Formula & Symmetry & System & Method & Remark & Result \\
\hline
Ni & Fm-3m & O_i^0 defect, 27-atom supercell & GGA-PBE & - & N(E) within ~0.4 eV of EF 1.507 states/eV per atom; spin polarisation near the Fermi level -68.59 %; net μ_spin per cell 17.7 Bohr magnetons; largest atomic spin magnetic moment 0.694 Bohr magnetons \\
Hf2VNbN4 & Pmm2 & - & r²SCAN & - & N(E) within ~0.4 eV of EF 0.397 states/eV per atom \\
Ti3CN2 & Immm & - & GGA-PBEsol & - & N(E) within ~0.4 eV of EF 0.337 states/eV per atom \\
PtCd2 & Fm-3m & - & GGA-PBE & doubtful & N(E) within ~0.4 eV of EF 0.315 states/eV per atom \\
ordered Hf0.25Zr0.75N & C2/m & V_Hf^0 defect, 32-atom supercell & DFT-LDA & - & N(E) within ~0.4 eV of EF 0.263 states/eV per atom \\
Pt2Ru3 & I4/mmm & biaxially strained by -0.8% in the (001) plane & LAK & - & N(E) within ~0.4 eV of EF 1.046 states/eV per atom \\
Si5C3Ge2 & I-4m2 & - & GGA-PBEsol & - & N(E) within ~0.4 eV of EF 0.217 states/eV per atom \\
TaWS2Se2 & P3m1 & P_S defect (next to 3 W), on 1 of 8 sublattice sites & rev-vdW-DF2 & - & N(E) within ~0.4 eV of EF 0.483 states/eV per atom \\
Al2Cu & P-3m1 & Sn_Al defect, +2% (0001) biaxial strain ({111} of the parent cubic lattice), 1 out of 18 replaced & DFT-LDA & - & N(E) within ~0.4 eV of EF 0.279 states/eV per atom \\
tetragonal Fe2As & P4/nmm & Ge substituting for As, 25% Ge & revPBE & - & N(E) within ~0.4 eV of EF 0.948 states/eV per atom; spin polarisation near the Fermi level -52.29 %; net μ_spin per cell 14.42 Bohr magnetons; largest atomic spin magnetic moment 2.492 Bohr magnetons \\
YCu4Al8 & Immm & neutral Al vacancy (10-fold site), 26-atom cell & GGA-PBEsol & - & N(E) within ~0.4 eV of EF 0.267 states/eV per atom \\
Ge & Ia-3 & - & DFT-LDA & doubtful & N(E) within ~0.4 eV of EF 0.197 states/eV per atom \\
ordered Ta0.8Nb0.2C & I4/mmm & - & GGA-PBE & - & N(E) within ~0.4 eV of EF 0.329 states/eV per atom \\
Ta2Si & I4/mcm & V_Si^0 defect, 24-atom supercell & GGA-PBE & - & N(E) within ~0.4 eV of EF 0.658 states/eV per atom \\
ZnSiSb2 & R3m & Ge_Si defect, on 1 of 13 sublattice sites & GGA-PBE & - & N(E) within ~0.4 eV of EF 0.224 states/eV per atom \\
TaSe2 & - & free-standing 2D crystal & GGA-PBE & doubtful & N(E) within ~0.4 eV of EF 0.638 states/eV per atom \\
Mo4MnPtNi2 & P4/mmm & - & DFT-LDA & - & N(E) within ~0.4 eV of EF 0.725 states/eV per atom \\
TiOBr & Pmmn & - & rev-vdW-DF2 & - & N(E) within ~0.4 eV of EF 0.536 states/eV per atom \\
PtNiCu6 & P4/mmm & Au_Pt defect, on 1 of 4 sublattice sites & r²SCAN & doubtful: the average over energy may be far from the value at the Fermi level itself, and can even change the other way & N(E) within ~0.4 eV of EF 0.500 states/eV per atom \\
cubic ZrN & - & Hf_Zr defect, on 1 of 16 sublattice sites & r²SCAN & - & N(E) within ~0.4 eV of EF 0.311 states/eV per atom \\
Fe5ZnO8 & F-43m & - & PBE+U & not the ground state & N(E) within ~0.4 eV of EF 0.223 states/eV per atom; spin polarisation near the Fermi level -99.99 %; largest atomic spin magnetic moment 4.108 Bohr magnetons \\
ZrTa2C3 & P-3m1 & B_C defect (next to 6 Ta), 8.33% B-doped & GGA-PBE & - & N(E) within ~0.4 eV of EF 0.287 states/eV per atom \\
Zr2AgCuSi4 & P-4m2 & - & revPBE & doubtful & N(E) within ~0.4 eV of EF 0.362 states/eV per atom \\
LiMg2Pt & R-3m & neutral Mg-on-Li antisite, under +2% of biaxial strain in the (111) plane, 32-atom cell & r2SCAN+rVV10 & - & N(E) within ~0.4 eV of EF 0.340 states/eV per atom \\
BaCaCd4Sb4 & P2/m & - & RPBE & - & N(E) within ~0.4 eV of EF 0.042 states/eV per atom \\
Sr5Si3 & I4/mcm & - & optB88-vdW & - & N(E) within ~0.4 eV of EF 0.455 states/eV per atom \\
ordered MgAl0.5In0.5 & P2/m & V_Al^0 defect, 32-atom supercell & GGA-PBE & - & N(E) within ~0.4 eV of EF 0.396 states/eV per atom \\
TiMoSe4 & P-6m2 & Nb_Ti defect, 11.1% Nb-doped & r2SCAN+D3(BJ) & - & N(E) within ~0.4 eV of EF 0.283 states/eV per atom \\
FeCrO4 & - & free-standing 2D crystal & GGA-PBEsol & doubtful & N(E) within ~0.4 eV of EF 0.877 states/eV per atom; spin polarisation near the Fermi level -12.71 % \\
K2Mg5Sn3 & I4/mmm & - & PBE+D3(BJ) & - & N(E) within ~0.4 eV of EF 0.255 states/eV per atom \\
D019 YAl3 & P6_3/mmc & Ga_Al defect, on 1 of 18 sublattice sites & GGA-PBEsol & - & N(E) within ~0.4 eV of EF 0.333 states/eV per atom \\
WMoAs2I2 & - & free-standing 2D crystal & DFT-LDA & - & N(E) within ~0.4 eV of EF 0.459 states/eV per atom \\